Calculated properties

## CdGeO₄Zn [No. 26]
r²SCAN results
calculated density: 6.346 g/cm^3
nearest-neighbor distance averaged over all atoms: 1.900 Å
unit-cell parameter a: 3.332 Å
cell length b: 7.985 Å
lattice constant c: 6.184 Å
⟨dNN⟩ (Zn site, 6-fold coordination): 2.280 Å

## Li3TaTe4 [P-43m]
HSE06 results
calculated density: 4.024 g/cm^3
nearest-neighbor distance averaged over all atoms: 2.682 Å
unit-cell parameter a: 6.649 Å
⟨dNN⟩ (Te site, 4-fold coordination): 2.753 Å

## MgY2N [P63/mmc]
r²SCAN results
calculated density: 4.048 g/cm^3
nearest-neighbor distance averaged over all atoms: 2.687 Å
unit-cell parameter a: 3.494 Å
lattice constant c: 16.77 Å
⟨dNN⟩ (Y site, 3-fold coordination): 2.418 Å

## Ca3Zr2TiN6 [C2/m]
r²SCAN results
calculated density: 4.732 g/cm^3
nearest-neighbor distance averaged over all atoms: 2.249 Å
unit-cell parameter a: 5.632 Å
cell length b: 9.756 Å
lattice constant c: 5.860 Å
β (conventional cell): 108.7 °